| Compound | Symmetry | System | Theory | Result |
|---|---|---|---|---|
| ScRu | - | (110) film, about 9 Å thick, with Ti for the outermost Sc | r2SCAN meta-GGA | mean density of states in a window of roughly ±0.2 eV centred on EF 0.769 states/eV per atom |
| Al2GaIn2As5 | R3m | (11-20) face, film 6.2 angstroms in thickness | vdW-DF-cx | ionization energy 5.11 eV |
| Cd2MgO3 | Cm | - | HSE06@PBE | computed band gap 1.87 eV |
| orthorhombic platinum monosilicide | Pnma | (100) face, film 11.2 angstroms in thickness | r2SCAN meta-GGA | mean NN distance 2.386 Å; separation of the film's two opposite outermost atomic planes 10.22 Å; shortest interatomic contact 2.338 Å |